Simulation summary

Li5Tl2 (space group R-3m); r2SCAN, from the optical spectrum; Drude plasma energy ħω_p 5.91 eV
OsBeGe (space group Fdd2); r2SCAN with the gap of HSE06, with independent particles; max. principal RI (λ = 1550 nm) 4.51